Simulation summary

RPBE at r2SCAN's lattice run on zincblende Si0.5Ge0.5 (#216), defect pair of a germanium monovacancy and oxygen in an interstitial position (V(Ge)–O(i)), ordered-alloy host, q=0, C2v defect symmetry finished: mean bond length d_O–Si from the defect O to its 2 nearest Si atoms (64-atom host supercell, 1×1×1 k-mesh) = 1.708 Å